Simulation summary

Calculations on a surface Co atom (bonded to 9 Co, and to Pt of the adsorbate; 0.1 Å below the adsorbate-free surface's top heavy atom) beside reacted Pt(MeCp)Me3 (split into C7H10Pt (on Co) and 2 × CH3 (on Co)) on pristine Co(0001) (coverage 1.19 × 10¹⁴ cm⁻²) with r2SCAN ΔSCF on r2SCAN+rVV10 geometries (remark: its lab check passed, but had no case like this; other products may be lower; about the mean of a spin-split line) yield an E_B(Co 2p3/2) − E_B(substrate Co 2p3/2) of 0.10 eV, an initial-state contribution to the Co 2p3/2 core-level shift relative to the substrate peak of 0.15 eV and a relaxation contribution to the Co 2p3/2 chemical shift with respect to the substrate peak of -0.05 eV.